1. trigonal Tl4MnS3 (P3m1, #156): r2SCAN computed minimum direct band gap 0.31 eV
2. monoclinic MnVO4 (C2/m, #12): r²SCAN+U+rVV10 computed minimum direct band gap 1.49 eV
3. monoclinic KNO (P21/c, #14): r²SCANh computed minimum direct band gap 3.83 eV, volumetric mass density 2.46 g/cm^3, formation energy with respect to competing phases 13 meV atom⁻¹
4. orthorhombic NaEuTi2O6 (Pmc21, #26): r2SCAN computed minimum direct band gap 0.66 eV
5. orthorhombic BeSiO3 (C2221, #20): HSE06 computed minimum direct band gap 8.08 eV
6. orthorhombic K6TiTe4 (Pmn21, #31): r2SCAN computed minimum direct band gap 0.79 eV
7. monoclinic NaTiCl4 (P21/c, #14): r²SCAN+rVV10 computed minimum direct band gap 0.75 eV
8. KMn4AsSe3 (Amm2): HSE06 computed minimum direct band gap 2.44 eV, volumetric mass density 3.59 g/cm^3
9. La2CuMnO6 (P-1): r²SCAN+rVV10 computed minimum direct band gap 0.25 eV
10. orthorhombic BaSb2O4 (Pbcn, #60): HSE06 computed minimum direct band gap 2.89 eV
11. rhombohedral TlPbF3 (R3c, #161): PBE0 computed minimum direct band gap 5.72 eV, volumetric mass density 7.44 g/cm^3, formation energy with respect to competing phases 17 meV atom⁻¹
12. hexagonal PbB2O3F2 (P63cm, #185): HSE06 computed minimum direct band gap 7.03 eV
13. hexagonal NiMn2S3 (P6322, #182): r²SCAN+rVV10 computed minimum direct band gap 0.47 eV
14. trigonal FeSc2O4(OH) (P3m1, #156): r²SCAN+rVV10 computed minimum direct band gap 1.53 eV
15. cubic zinc(II) cyanide (P-43m, #215): r²SCANh computed minimum direct band gap 7.52 eV, volumetric mass density 1.91 g/cm^3, formation energy with respect to competing phases 286 meV atom⁻¹ [measured: density 1.852 g/cm³ (C3, cubic)]
16. rhombohedral BaHf(BO3)2 (R-3, #148): HSE06 computed minimum direct band gap 6.62 eV
17. tetragonal CdGa2S4 (cadmium thiogallate) (P-42m, #111): HSEsol computed minimum direct band gap 2.86 eV, volumetric mass density 4.08 g/cm^3 [measured: CdGa2S4 (I-4): smallest direct gap 3.44 eV (direct, optical absorption); CdGa2S4 (defect chalcopyrite, I-4): density 4.03 g/cm³]
18. BaNi2V2O8 (R-3): PBEsol computed minimum direct band gap 1.00 eV
19. tetragonal K2NiBr6 (P4/mnc, #128): HSE06 computed minimum direct band gap 0.99 eV
20. triclinic Na4FeOF4 (P-1, #2): r²SCAN+U computed minimum direct band gap 2.32 eV
21. monoclinic FeGaS3 (Cm, #8): HSE06 computed minimum direct band gap 2.10 eV
22. cubic Rb2PbCl6 (rubidium hexachloroplumbate) (Fm-3m, #225): HSE06 computed minimum direct band gap 2.28 eV
23. PaCI (P4/nmm): HSE06 computed minimum direct band gap 1.92 eV
24. HoInS3 (R32): r²SCAN+rVV10 (remark: 4f levels left out) computed minimum direct band gap 1.82 eV